Relaxed structures from a DFT study of an As vacancy near the interface of pseudomorphic In0.5Al0.5As on In0.5Ga0.5As(001)

They can include metastable forms and reference structures, such as a clean host or a free molecule. Learned potentials proposed many of the starting structures, and made any amorphous part.

A periodic cell (Al24As95Ga24In48, net moment 1 μB), relaxed in HSE06:
191
Lattice="11.8138 0 0 0 11.8138 0 0 0 35.1779" pbc="T T T"
As 4.322 1.417 0.697
As 10.228 1.423 0.721
As 1.612 4.395 0.714
As 7.511 4.399 0.709
As 4.325 7.316 0.729
As 10.226 7.339 0.702
As 1.601 10.309 0.715
As 7.513 10.309 0.709
Ga 2.968 2.889 2.171
Ga 8.861 2.909 2.179
In 5.907 5.827 2.217
In 0.007 5.868 2.175
Ga 2.965 8.819 2.176
Ga 8.873 8.82 2.174
In 0.004 11.764 2.21
In 5.909 11.765 2.187
As 10.237 4.379 3.637
As 1.604 7.338 3.639
As 7.505 7.345 3.634
As 1.613 1.429 3.664
As 7.496 1.431 3.655
As 4.345 4.294 3.68
As 4.321 10.291 3.655
As 10.222 10.283 3.674
In 0.008 2.905 5.115
Ga 2.968 5.822 5.066
Ga 8.867 5.859 5.087
In 0.036 8.819 5.13
In 5.925 8.818 5.114
Ga 2.97 11.767 5.147
Ga 8.838 11.768 5.131
In 5.9 2.799 5.221
As 4.331 7.291 6.514
As 10.231 1.431 6.579
As 1.612 4.377 6.572
As 7.505 4.381 6.561
As 10.237 7.332 6.553
As 1.638 10.285 6.619
As 7.45 10.32 6.619
As 4.363 1.266 6.758
Ga 3.011 2.928 8.033
Ga 8.847 2.907 8.031
In 0.011 5.867 8.025
In 5.937 5.883 8.013
Ga 8.851 8.812 7.987
In 11.803 11.741 8.037
Ga 3.075 8.788 8.053
In 5.8 11.447 8.406
As 7.458 1.437 9.476
As 1.549 1.504 9.477
As 10.174 4.448 9.479
As 4.313 4.451 9.497
As 1.579 7.382 9.473
As 7.432 7.448 9.484
As 10.169 10.33 9.491
In 5.716 9.263 10.478
In 5.938 2.991 10.918
Ga 8.821 5.969 10.942
In 11.791 8.871 10.905
Ga 8.829 0.034 10.976
In 11.778 3.026 10.974
Ga 2.959 5.972 10.95
Ga 2.69 0.358 11.274
As 4.366 7.606 12.214
As 7.409 10.329 12.323
As 10.212 1.517 12.425
As 1.594 4.491 12.419
As 7.482 4.487 12.414
As 10.214 7.419 12.411
As 1.556 10.36 12.418
As 4.366 1.588 12.502
In 5.889 6.074 13.764
Ga 2.999 8.903 13.843
Ga 8.809 8.907 13.824
In 11.786 0.062 13.917
Ga 8.849 3.006 13.879
Ga 2.942 3.063 13.931
In 11.805 5.955 13.889
In 5.939 11.808 13.892
As 7.488 1.53 15.344
As 4.344 4.564 15.307
As 7.484 7.442 15.331
As 1.601 7.452 15.318
As 10.189 10.363 15.326
As 1.591 1.537 15.357
As 10.22 4.467 15.35
As 4.312 10.375 15.352
Ga 2.951 0.046 16.812
Ga 8.853 0.046 16.803
In 5.897 3.033 16.789
In 11.804 3 16.837
Ga 2.952 5.976 16.8
Ga 8.848 5.952 16.794
In 5.903 8.902 16.827
In 11.808 8.909 16.8
As 4.318 1.531 18.264
As 10.217 1.504 18.288
As 1.599 4.487 18.274
As 7.497 4.479 18.279
As 4.312 7.422 18.292
As 10.22 7.418 18.268
As 1.586 10.383 18.278
As 7.499 10.385 18.283
Al 2.951 2.994 19.731
Al 8.854 2.988 19.735
Al 2.946 8.9 19.739
Al 8.86 8.894 19.732
In 5.902 0.049 19.751
In 11.81 0.032 19.766
In 5.903 5.94 19.764
In 11.809 5.946 19.755
As 1.603 1.519 21.21
As 7.507 1.517 21.216
As 4.308 4.446 21.216
As 10.216 4.448 21.209
As 1.599 7.424 21.215
As 7.51 7.424 21.212
As 4.308 10.364 21.207
As 10.214 10.351 21.216
Al 2.952 0.025 22.67
Al 8.858 0.021 22.671
In 5.904 2.975 22.698
In 11.812 2.977 22.693
Al 2.951 5.929 22.671
Al 8.859 5.929 22.67
In 5.904 8.887 22.689
In 11.811 8.881 22.699
As 10.218 1.48 24.147
As 1.603 4.456 24.149
As 7.511 4.457 24.149
As 4.311 7.39 24.145
As 1.604 10.364 24.148
As 7.509 10.363 24.149
As 4.309 1.48 24.151
As 10.216 7.386 24.15
In 0 0.009 25.631
In 5.906 0.008 25.631
Al 2.953 2.962 25.607
Al 8.861 2.961 25.605
In -0.001 5.914 25.631
In 5.906 5.916 25.63
Al 2.954 8.869 25.605
Al 8.86 8.868 25.606
As 1.605 1.488 27.085
As 7.512 1.488 27.084
As 4.313 4.419 27.084
As 10.218 4.419 27.084
As 1.605 7.396 27.083
As 7.512 7.395 27.085
As 4.311 10.326 27.084
As 10.219 10.326 27.084
Al 2.955 5.9 28.54
Al 8.863 5.901 28.542
Al 2.955 11.807 28.543
Al 8.861 11.807 28.541
In 0.001 2.948 28.566
In 5.908 2.946 28.567
In 0.002 8.854 28.566
In 5.908 8.854 28.566
As 4.314 1.45 30.023
As 10.22 1.453 30.018
As 1.607 4.428 30.019
As 7.514 4.427 30.019
As 4.313 7.358 30.017
As 10.221 7.358 30.021
As 1.607 10.333 30.02
As 7.513 10.334 30.02
Al 2.956 2.933 31.478
Al 8.865 2.933 31.477
In 0.004 5.886 31.503
In 5.91 5.887 31.499
Al 2.958 8.837 31.477
Al 8.864 8.841 31.477
In 0.002 11.795 31.498
In 5.909 11.789 31.506
As 1.606 1.458 32.955
As 7.518 1.459 32.954
As 4.315 4.394 32.954
As 10.223 4.391 32.958
As 1.611 7.364 32.957
As 7.514 7.365 32.953
As 4.316 10.288 32.96
As 10.222 10.302 32.953
In 0.005 2.917 34.441
In 5.912 2.919 34.431
Al 2.961 5.871 34.417
Al 8.864 5.873 34.412
In 0.007 8.831 34.43
In 5.912 8.814 34.446
Al 2.955 11.774 34.409
Al 8.867 11.781 34.416

A periodic cell (Al24As95Ga24In48, charge -2, net moment 1 μB), relaxed in HSE06:
191
Lattice="11.8138 0 0 0 11.8138 0 0 0 35.1779" pbc="T T T"
As 4.337 1.403 0.703
As 10.241 1.419 0.725
As 1.624 4.394 0.724
As 7.524 4.403 0.713
As 4.33 7.32 0.728
As 10.237 7.331 0.709
As 1.62 10.308 0.716
As 7.533 10.312 0.725
Ga 2.981 2.874 2.187
Ga 8.876 2.91 2.196
In 5.923 5.843 2.227
In 0.02 5.869 2.204
Ga 2.974 8.815 2.203
Ga 8.897 8.818 2.205
In 0.024 11.761 2.225
In 5.928 11.765 2.223
As 7.513 7.353 3.65
As 1.628 1.416 3.679
As 7.524 1.437 3.67
As 4.356 4.301 3.658
As 10.249 4.375 3.651
As 1.612 7.339 3.661
As 4.336 10.282 3.669
As 10.272 10.266 3.689
In 0.021 2.894 5.143
Ga 2.986 5.807 5.083
Ga 8.881 5.868 5.114
Ga 8.884 11.758 5.144
In 5.926 2.847 5.219
In 0.081 8.826 5.214
In 5.92 8.805 5.168
Ga 2.979 11.741 5.189
As 4.335 7.244 6.528
As 10.268 1.408 6.608
As 1.614 4.375 6.584
As 7.529 4.396 6.588
As 10.226 7.342 6.583
As 7.495 10.319 6.608
As 4.367 1.333 6.708
As 1.721 10.237 6.705
In 11.796 5.842 8.043
Ga 2.987 2.909 8.074
Ga 8.892 2.925 8.052
In 5.988 5.923 8.081
Ga 8.817 8.796 8.07
In 0.07 11.749 8.091
Ga 3.184 8.706 8.204
In 5.913 11.639 8.311
As 7.521 1.5 9.524
As 10.191 4.431 9.521
As 4.318 4.454 9.501
As 1.532 7.332 9.479
As 10.195 10.334 9.5
As 1.677 1.41 9.56
As 7.294 7.601 9.596
In 4.907 9.565 10.159
Ga 8.767 6.032 10.901
In -0.001 8.872 10.942
In 0.018 2.941 10.96
In 5.907 2.982 10.965
Ga 2.941 5.963 10.97
Ga 8.789 11.776 11.015
Ga 3.157 11.766 11.05
As 4.341 7.639 12.186
As 7.267 10.217 12.19
As 10.194 1.499 12.417
As 1.577 4.466 12.424
As 7.478 4.511 12.403
As 10.185 7.431 12.409
As 1.563 10.385 12.425
As 4.344 1.561 12.512
In 5.873 6.108 13.728
Ga 2.941 8.881 13.816
Ga 8.751 8.97 13.756
In 5.978 11.793 13.816
In 11.79 0.054 13.888
Ga 2.951 3.042 13.906
Ga 8.84 3.009 13.855
In 11.781 5.955 13.859
As 7.482 1.522 15.331
As 10.208 4.469 15.345
As 4.332 4.578 15.29
As 1.571 7.435 15.327
As 7.48 7.461 15.311
As 4.306 10.378 15.309
As 10.168 10.374 15.31
As 1.586 1.532 15.352
In 5.886 3.035 16.748
Ga 2.956 0.032 16.776
Ga 8.848 0.051 16.783
In 11.799 2.995 16.812
Ga 2.941 5.974 16.785
Ga 8.829 5.961 16.765
In 5.883 8.912 16.785
In 11.78 8.914 16.771
As 4.309 1.534 18.249
As 10.209 1.51 18.287
As 1.591 4.48 18.274
As 7.488 4.474 18.267
As 4.303 7.431 18.284
As 10.202 7.422 18.263
As 1.58 10.375 18.264
As 7.487 10.382 18.273
In 11.808 0.03 19.738
In 5.895 0.052 19.723
Al 2.946 2.99 19.718
Al 8.846 2.992 19.722
In 5.894 5.942 19.735
In 11.799 5.949 19.729
Al 2.937 8.902 19.725
Al 8.846 8.898 19.719
As 1.599 1.513 21.207
As 7.501 1.515 21.211
As 4.303 4.45 21.21
As 10.209 4.455 21.206
As 1.592 7.42 21.21
As 7.501 7.419 21.208
As 4.302 10.37 21.202
As 10.209 10.356 21.209
Al 2.949 0.025 22.663
Al 8.854 0.022 22.661
In 5.9 2.977 22.68
In 11.807 2.978 22.674
Al 2.946 5.929 22.662
Al 8.854 5.931 22.662
In 5.898 8.889 22.671
In 11.805 8.883 22.681
As 4.308 1.483 24.149
As 10.216 1.483 24.144
As 1.599 4.452 24.146
As 7.507 4.454 24.147
As 4.308 7.392 24.142
As 10.214 7.389 24.148
As 1.6 10.361 24.146
As 7.506 10.36 24.145
In -0.001 0.01 25.622
In 5.906 0.009 25.623
Al 2.952 2.962 25.603
Al 8.86 2.962 25.602
In 5.905 5.918 25.621
In 11.812 5.915 25.623
Al 2.953 8.869 25.601
Al 8.858 8.869 25.602
As 1.606 1.486 27.085
As 7.513 1.487 27.083
As 4.314 4.42 27.082
As 10.22 4.42 27.084
As 1.605 7.394 27.083
As 7.512 7.394 27.084
As 4.313 10.326 27.083
As 10.22 10.327 27.083
Al 2.958 5.9 28.541
Al 8.864 5.901 28.543
Al 2.958 11.807 28.544
Al 8.865 11.808 28.541
In 0.004 2.948 28.566
In 5.911 2.948 28.567
In 0.004 8.855 28.567
In 5.911 8.855 28.567
As 4.319 1.449 30.022
As 10.225 1.451 30.019
As 1.611 4.427 30.02
As 7.518 4.428 30.022
As 4.319 7.355 30.018
As 10.225 7.357 30.021
As 1.612 10.333 30.022
As 7.518 10.335 30.02
Al 2.963 2.932 31.483
Al 8.871 2.933 31.482
In 0.01 5.886 31.511
In 5.915 5.888 31.511
Al 2.965 8.835 31.482
Al 8.87 8.841 31.483
In 0.009 11.795 31.51
In 5.917 11.791 31.513
As 1.616 1.46 32.959
As 7.526 1.46 32.958
As 4.323 4.389 32.958
As 10.232 4.387 32.959
As 1.618 7.364 32.96
As 7.522 7.369 32.958
As 4.329 10.284 32.958
As 10.23 10.298 32.958
Al 2.969 5.869 34.429
Al 8.874 5.873 34.42
Al 2.97 11.769 34.415
Al 8.878 11.781 34.427
In 0.015 2.919 34.458
In 5.921 2.918 34.452
In 0.017 8.829 34.451
In 5.926 8.822 34.468

A periodic cell (Al24As95Ga24In48, charge -1), relaxed in HSE06:
191
Lattice="11.8138 0 0 0 11.8138 0 0 0 35.1779" pbc="T T T"
As 4.336 1.403 0.699
As 10.243 1.419 0.726
As 1.626 4.391 0.724
As 7.522 4.403 0.712
As 4.332 7.321 0.729
As 10.236 7.335 0.707
As 1.616 10.31 0.717
As 7.535 10.307 0.725
Ga 2.982 2.872 2.182
Ga 8.873 2.909 2.186
In 5.92 5.838 2.223
In 0.021 5.871 2.189
Ga 2.977 8.822 2.192
Ga 8.902 8.821 2.202
In 0.021 11.761 2.225
In 5.921 11.758 2.208
As 10.251 4.376 3.64
As 1.612 7.345 3.648
As 7.51 7.357 3.644
As 1.635 1.409 3.684
As 7.516 1.428 3.656
As 4.356 4.295 3.662
As 4.332 10.287 3.674
As 10.271 10.271 3.702
In 0.023 2.894 5.121
Ga 2.985 5.819 5.06
Ga 8.882 5.872 5.086
Ga 8.861 11.757 5.137
In 5.913 2.814 5.208
In 0.106 8.839 5.206
In 5.925 8.813 5.158
Ga 2.983 11.745 5.204
As 7.537 4.373 6.546
As 4.322 7.261 6.519
As 10.261 1.413 6.588
As 1.608 4.389 6.566
As 10.235 7.351 6.555
As 7.447 10.357 6.628
As 4.382 1.31 6.75
As 1.754 10.223 6.739
Ga 8.889 2.925 8.03
Ga 3.016 2.951 8.03
In 5.962 5.869 7.994
In 11.799 5.859 8.023
Ga 8.831 8.827 7.994
In 0.031 11.709 8.041
Ga 3.226 8.686 8.283
In 5.861 11.586 8.447
As 1.548 1.523 9.473
As 7.526 1.507 9.503
As 4.31 4.47 9.5
As 10.157 4.475 9.493
As 1.529 7.319 9.494
As 7.367 7.498 9.479
As 10.167 10.336 9.49
In 5.319 9.222 10.101
In 5.931 3.009 10.918
Ga 8.776 6.013 10.938
In 11.777 8.858 10.899
In 11.75 3.019 10.973
Ga 2.93 5.958 10.987
Ga 8.783 11.8 11.002
Ga 2.704 0.371 11.262
As 4.355 7.611 12.202
As 7.29 10.217 12.194
As 10.19 1.497 12.422
As 1.571 4.46 12.436
As 7.47 4.503 12.422
As 10.187 7.434 12.42
As 1.558 10.362 12.399
As 4.375 1.589 12.509
In 5.871 6.093 13.759
Ga 2.991 8.892 13.829
Ga 8.751 8.956 13.775
In 5.969 11.753 13.827
In 11.784 0.057 13.902
Ga 2.939 3.05 13.934
Ga 8.838 3.001 13.869
In 11.784 5.956 13.875
As 7.469 1.511 15.319
As 10.207 4.464 15.347
As 4.335 4.564 15.306
As 1.583 7.449 15.313
As 7.482 7.453 15.323
As 4.309 10.378 15.333
As 10.173 10.362 15.31
As 1.586 1.524 15.361
Ga 2.951 0.034 16.801
Ga 8.848 0.048 16.782
In 5.889 3.021 16.768
In 11.797 2.996 16.824
Ga 2.939 5.975 16.789
Ga 8.834 5.953 16.78
In 5.892 8.901 16.808
In 11.788 8.908 16.783
As 4.312 1.526 18.26
As 10.208 1.502 18.283
As 1.592 4.481 18.271
As 7.489 4.469 18.268
As 4.303 7.423 18.286
As 10.209 7.415 18.264
As 1.579 10.372 18.271
As 7.494 10.383 18.273
In 5.901 0.045 19.739
Al 2.947 2.99 19.724
Al 8.848 2.986 19.728
In 5.896 5.935 19.747
In 11.802 5.944 19.743
Al 2.939 8.896 19.733
Al 8.852 8.894 19.723
In 11.805 0.028 19.75
As 1.599 1.512 21.206
As 7.504 1.513 21.213
As 4.304 4.444 21.213
As 10.211 4.447 21.206
As 1.594 7.417 21.213
As 7.504 7.417 21.206
As 10.21 10.349 21.212
As 4.306 10.362 21.203
Al 2.95 0.022 22.665
Al 8.857 0.018 22.667
In 5.902 2.973 22.69
In 11.809 2.974 22.684
Al 2.948 5.925 22.667
Al 8.856 5.927 22.664
In 5.902 8.883 22.68
In 11.808 8.879 22.691
As 4.309 1.477 24.148
As 10.218 1.478 24.146
As 1.601 4.45 24.148
As 7.51 4.453 24.147
As 4.311 7.387 24.144
As 10.215 7.383 24.148
As 1.603 10.36 24.146
As 7.508 10.357 24.146
In 0.002 0.006 25.628
In 5.907 0.005 25.628
Al 2.954 2.958 25.605
Al 8.862 2.959 25.604
In 0 5.912 25.628
In 5.907 5.914 25.627
Al 2.955 8.866 25.603
Al 8.861 8.865 25.605
As 1.608 1.484 27.086
As 7.514 1.485 27.083
As 4.316 4.416 27.083
As 10.221 4.416 27.084
As 1.608 7.392 27.082
As 7.514 7.392 27.085
As 4.314 10.323 27.084
As 10.222 10.323 27.083
Al 2.959 5.897 28.541
Al 8.867 5.898 28.544
Al 2.96 11.804 28.545
Al 8.866 11.805 28.541
In 0.006 2.946 28.568
In 5.913 2.944 28.569
In 0.007 8.852 28.568
In 5.913 8.852 28.568
As 4.321 1.447 30.024
As 10.226 1.449 30.019
As 1.613 4.426 30.02
As 7.52 4.425 30.022
As 4.319 7.353 30.018
As 10.227 7.355 30.022
As 1.614 10.33 30.023
As 7.52 10.333 30.02
Al 2.964 2.931 31.482
Al 8.873 2.931 31.482
In 0.011 5.884 31.51
In 5.917 5.885 31.507
Al 2.967 8.833 31.482
Al 8.872 8.839 31.481
In 0.01 11.793 31.506
In 5.918 11.788 31.512
As 1.616 1.458 32.957
As 7.527 1.458 32.959
As 4.324 4.389 32.958
As 10.233 4.387 32.961
As 1.619 7.362 32.961
As 7.523 7.366 32.956
As 4.331 10.283 32.961
As 10.231 10.298 32.957
In 5.922 2.917 34.445
Al 2.971 5.868 34.427
Al 8.874 5.873 34.418
In 0.019 8.829 34.444
Al 2.968 11.769 34.411
Al 8.879 11.78 34.426
In 0.017 2.917 34.453
In 5.93 8.817 34.462

A periodic cell (Al48As191Ga48In96, charge +3), relaxed in HSE06:
383
Lattice="11.8138 11.8138 0 -11.8138 11.8138 0 0 0 35.1779" pbc="T T T"
As -4.317 4.42 0.679
As 1.592 4.416 0.675
As -1.6 7.378 0.675
As 4.315 7.371 0.671
As -10.217 10.322 0.678
As -4.313 10.328 0.68
As 1.589 10.327 0.672
As 7.505 10.323 0.674
As -7.497 13.273 0.67
As -1.592 13.288 0.682
As 4.31 13.288 0.674
As 10.216 13.284 0.681
As -4.306 16.229 0.678
As 1.594 16.232 0.685
As -1.59 19.188 0.681
As 4.312 19.187 0.685
In -0.014 5.889 2.118
Ga -2.961 8.847 2.138
Ga 2.938 8.834 2.115
In -11.806 11.808 2.123
In -5.905 11.804 2.136
In 0.001 11.805 2.128
In 5.918 11.816 2.11
Ga -8.867 14.737 2.121
Ga -2.951 14.758 2.149
Ga 2.955 14.756 2.142
Ga 8.858 14.763 2.138
In -5.903 17.707 2.121
In 0.003 17.713 2.139
In 5.908 17.71 2.137
Ga -2.95 20.663 2.135
Ga 2.956 20.665 2.146
As -1.596 4.424 3.612
As 4.331 4.387 3.578
As -4.323 7.375 3.616
As 1.581 7.363 3.601
As -7.498 10.334 3.611
As -1.6 10.341 3.604
As 4.317 10.326 3.572
As 10.24 10.321 3.603
As -10.225 13.275 3.612
As -4.311 13.275 3.616
As 1.587 13.279 3.62
As 7.491 13.278 3.616
As -1.585 16.239 3.62
As 4.309 16.237 3.621
As -4.308 19.174 3.608
As 1.594 19.183 3.618
Ga 2.926 5.82 4.999
In -0.039 8.83 5.037
In 5.893 8.851 5.011
Ga 2.964 11.778 5.023
Ga 8.896 11.815 5.039
In -0.009 2.937 5.059
Ga -2.962 5.897 5.064
In -5.912 8.858 5.07
Ga -8.859 11.804 5.072
Ga -2.958 11.803 5.084
In -5.905 14.744 5.073
In 0.001 14.761 5.081
In 5.905 14.77 5.068
Ga -2.947 17.71 5.082
Ga 2.959 17.722 5.087
In 0.017 20.67 5.076
As 1.583 4.408 6.543
As 4.353 7.284 6.461
As -1.605 7.375 6.549
As -4.326 10.332 6.55
As 1.567 10.348 6.54
As 7.534 10.265 6.509
As -7.495 13.278 6.547
As -4.308 16.224 6.545
As -1.576 19.189 6.548
As -4.324 4.426 6.556
As -10.216 10.331 6.551
As -1.583 13.284 6.554
As 4.262 13.272 6.572
As 10.221 13.283 6.555
As 1.592 16.235 6.556
As 4.314 19.203 6.553
Ga 2.627 8.476 7.641
In 6.233 12.104 7.731
Ga -2.92 2.989 8.007
In -5.9 5.929 8.009
In -0.029 5.872 7.991
Ga -2.98 8.848 8.007
Ga -8.855 8.866 8.025
In -11.794 11.817 8.006
In -5.911 11.806 8.021
In -0.051 11.787 8.048
Ga -8.87 14.736 8.001
Ga -2.955 14.75 8.026
In -5.919 17.648 8.022
In 0.018 17.727 8.027
Ga -2.887 20.675 8.031
Ga 2.966 14.824 8.056
As -4.277 19.146 9.433
As -1.583 4.433 9.515
As 4.315 4.386 9.488
As -4.323 7.388 9.499
As 1.567 7.368 9.511
As -7.496 10.337 9.495
As -1.642 10.337 9.495
As 10.256 10.338 9.495
As -10.22 13.284 9.494
As -4.323 13.287 9.492
As 1.567 13.307 9.479
As -1.583 16.242 9.476
As 4.315 16.289 9.503
As 1.594 19.205 9.497
As 7.537 13.343 9.558
Ga 2.966 5.851 10.935
In -0.05 8.888 10.943
In 0.018 2.948 10.964
Ga -2.955 5.926 10.965
In -5.911 8.869 10.969
Ga -8.855 11.809 10.965
Ga -2.98 11.827 10.984
Ga 8.927 11.814 10.96
In -5.9 14.746 10.982
In -0.03 14.803 11
In 5.895 14.841 10.969
Ga -2.92 17.686 10.984
Ga 2.943 17.752 10.989
In 0.02 20.672 10.984
In 6.232 8.573 11.259
Ga 2.628 12.2 11.349
As 1.592 4.44 12.434
As -4.307 4.451 12.446
As -1.583 7.392 12.437
As 4.263 7.403 12.419
As -10.216 10.344 12.439
As -4.326 10.343 12.441
As -7.499 13.285 12.437
As -1.605 13.3 12.441
As 10.239 13.3 12.442
As -4.324 16.249 12.435
As 1.582 16.267 12.448
As -1.593 19.206 12.436
As 4.319 19.211 12.444
As 1.568 10.327 12.451
As 7.534 10.41 12.481
As 4.353 13.391 12.53
Ga -2.947 2.965 13.908
In -5.904 5.931 13.918
In 0.001 5.914 13.909
In 5.905 5.905 13.922
Ga -8.859 8.871 13.919
Ga -2.958 8.873 13.907
In -11.796 11.819 13.915
In -5.912 11.817 13.921
Ga -8.855 14.767 13.904
Ga -2.962 14.778 13.927
In -0.009 17.738 13.932
Ga 2.964 8.897 13.968
In -0.039 11.845 13.954
In 5.893 11.824 13.98
Ga 2.926 14.855 13.991
Ga -2.918 20.674 13.952
As -1.585 4.436 15.37
As 4.309 4.438 15.369
As -4.311 7.4 15.375
As 1.587 7.396 15.37
As -7.498 10.341 15.379
As -1.599 10.334 15.386
As 4.316 10.349 15.418
As 10.24 10.354 15.388
As -10.219 13.306 15.373
As -4.323 13.3 15.375
As 1.581 13.313 15.389
As 7.506 13.315 15.383
As -1.596 16.252 15.379
As 4.331 16.288 15.412
As -4.323 19.211 15.375
As 1.589 19.214 15.379
Ga -2.951 5.918 16.842
Ga 2.955 5.919 16.849
Ga -8.858 11.823 16.845
In 0.003 2.962 16.851
In -5.906 8.871 16.855
In 0.001 8.87 16.863
In 5.918 8.859 16.881
Ga -2.961 11.828 16.853
Ga 2.938 11.841 16.875
Ga 8.864 11.826 16.855
In -5.905 14.778 16.853
In -0.014 14.786 16.872
In 5.91 14.782 16.869
Ga -2.955 17.726 16.853
Ga 2.947 17.752 16.869
In 0.007 20.681 16.867
As -4.306 4.446 18.312
As 1.594 4.443 18.305
As -1.592 7.388 18.308
As 4.31 7.387 18.316
As -4.313 10.347 18.311
As 1.589 10.348 18.318
As -10.217 10.353 18.313
As 7.505 10.352 18.316
As -7.502 13.301 18.305
As -1.6 13.297 18.316
As 4.315 13.304 18.32
As 10.224 13.301 18.31
As -4.317 16.255 18.312
As 1.592 16.259 18.316
As -1.598 19.205 18.31
As 4.317 19.215 18.32
In 0.001 0.009 19.787
Al -2.951 2.963 19.776
Al 2.954 2.963 19.771
In -5.906 5.916 19.787
In 0.001 5.914 19.785
In 5.906 5.911 19.792
Al -8.861 8.875 19.78
Al -2.953 8.868 19.773
Al 2.953 8.869 19.78
Al 8.862 8.868 19.779
In -5.908 11.825 19.782
In -0.007 11.824 19.793
In 5.906 11.822 19.793
Al -2.958 14.776 19.778
Al 2.949 14.781 19.781
In -0.005 17.731 19.79
As -1.597 4.433 21.235
As 4.305 4.432 21.237
As -4.304 7.395 21.234
As 1.6 7.393 21.236
As -7.505 10.346 21.236
As -1.602 10.338 21.237
As 4.307 10.34 21.238
As 10.215 10.341 21.236
As -10.213 13.304 21.233
As -4.309 13.301 21.236
As 1.599 13.301 21.236
As 7.509 13.303 21.235
As -1.603 16.248 21.236
As 4.309 16.249 21.236
As -4.308 19.208 21.236
As 1.599 19.21 21.235
In 0.001 2.959 22.707
Al -2.953 5.912 22.699
Al 2.952 5.912 22.702
In -5.907 8.867 22.704
In -0.001 8.865 22.707
In 5.906 8.865 22.709
Al -8.861 11.822 22.7
Al -2.956 11.819 22.7
Al 2.952 11.819 22.701
Al 8.86 11.819 22.701
In -5.909 14.772 22.708
In -0.003 14.773 22.707
In 5.906 14.773 22.707
Al -2.956 17.726 22.702
Al 2.952 17.728 22.699
In -0.001 20.68 22.707
As -4.305 4.436 24.159
As 1.6 4.436 24.162
As -1.6 7.385 24.161
As 4.306 7.385 24.162
As -10.213 10.344 24.159
As -4.307 10.342 24.161
As 1.6 10.342 24.16
As 7.508 10.343 24.16
As -7.508 13.294 24.163
As -1.601 13.292 24.16
As 4.307 13.292 24.159
As 10.215 13.293 24.16
As -4.308 16.249 24.161
As 1.6 16.25 24.158
As -1.601 19.2 24.16
As 4.307 19.201 24.158
In 0 0.002 25.625
Al -2.954 2.956 25.623
Al 2.952 2.956 25.625
In -5.908 5.91 25.623
In -0.001 5.909 25.627
In 5.906 5.909 25.627
Al -8.861 8.863 25.622
Al -2.955 8.862 25.623
Al 2.952 8.862 25.624
Al 8.86 8.863 25.624
In -5.908 11.816 25.625
In -0.002 11.816 25.625
In 5.906 11.816 25.625
Al -2.955 14.769 25.623
Al 2.952 14.769 25.621
In -0.001 17.723 25.624
As -1.6 4.431 27.085
As 4.307 4.431 27.086
As -4.307 7.384 27.084
As 1.6 7.384 27.086
As -7.507 10.338 27.084
As -1.6 10.338 27.084
As 4.307 10.338 27.084
As 10.214 10.338 27.084
As -10.213 13.291 27.086
As -4.307 13.291 27.085
As 1.6 13.291 27.083
As 7.507 13.291 27.084
As -1.6 16.245 27.083
As 4.307 16.244 27.082
As -4.306 19.198 27.085
As 1.6 19.198 27.082
In -0.001 2.952 28.545
Al -2.955 5.906 28.546
Al 2.952 5.906 28.547
In -5.908 8.859 28.543
In -0.002 8.86 28.544
In 5.906 8.859 28.543
Al -8.861 11.812 28.546
Al -2.954 11.813 28.545
Al 2.952 11.813 28.544
Al 8.86 11.813 28.545
In -5.908 14.765 28.545
In -0.001 14.766 28.542
In 5.905 14.767 28.542
Al -2.954 17.719 28.546
Al 2.953 17.719 28.543
In 0 20.673 28.543
As -4.308 4.426 30.008
As 1.6 4.425 30.01
As -1.601 7.383 30.009
As 4.307 7.383 30.009
As -10.213 10.331 30.009
As -4.307 10.333 30.008
As 1.6 10.333 30.008
As 7.508 10.332 30.008
As -7.506 13.288 30.01
As -1.6 13.29 30.008
As 4.306 13.29 30.007
As 10.213 13.289 30.009
As -4.305 16.239 30.009
As 1.6 16.24 30.006
As -1.599 19.196 30.009
As 4.306 19.195 30.006
In -0.003 5.902 31.461
Al -2.956 8.857 31.468
Al 2.951 8.856 31.467
In -5.906 11.808 31.464
In -0.001 11.81 31.461
In 5.906 11.81 31.459
Al -8.862 14.761 31.469
Al -2.953 14.763 31.469
Al 2.952 14.763 31.467
Al 8.858 14.763 31.467
In -5.907 17.716 31.462
In 0.001 17.716 31.462
In 5.905 17.717 31.461
Al -2.953 20.67 31.468
Al 2.953 20.666 31.468
In 0 23.623 31.461
As -1.603 4.428 32.932
As 4.309 4.426 32.932
As -4.309 7.375 32.933
As 1.599 7.374 32.932
As -7.505 10.329 32.932
As -1.602 10.338 32.931
As 4.307 10.335 32.931
As 10.215 10.334 32.933
As -10.215 13.279 32.934
As -4.304 13.28 32.934
As 1.6 13.282 32.933
As 7.506 13.281 32.933
As -1.597 16.242 32.933
As 4.305 16.243 32.932
As -4.305 19.186 32.933
As 1.601 19.185 32.935
In -0.006 2.944 34.379
Al -2.958 5.899 34.39
Al 2.949 5.894 34.387
In -5.909 8.85 34.386
In -0.007 8.851 34.375
In 5.906 8.853 34.375
Al -8.861 11.8 34.388
Al -2.953 11.807 34.396
Al 2.953 11.806 34.388
Al 8.862 11.807 34.389
In -5.906 14.759 34.382
In 0.001 14.761 34.383
In 5.906 14.764 34.376
Al -2.951 17.713 34.393
Al 2.954 17.712 34.397
In 0 20.666 34.382
